We ran r²SCAN on Ti4MoB2HTe (I4/mcm) and found that its density is 6.42 g/cm³, its energy above competing phases is -10 meV/atom, its cohesive energy is 5.31 eV/atom and its states at Fermi level is 0.27 per eV per atom.

When Ga3 O12 V5 (I2₁2₁2₁) is calculated with r2SCAN+U, the density is 5.07 g/cm³ and the energy above competing phases is 14 meV/atom.

When Ge2 Pd6 Te1 (Pnma) is calculated with r2SCAN+rVV10, the net magnetic moment is 0.00 μB per atom.

We ran r²SCAN on Ti4HgCdZn2B7 (P-3m1) and found that its density is 6.73 g/cm³, its cohesive energy is 5.20 eV/atom and its states at Fermi level is 0.229 per eV per atom.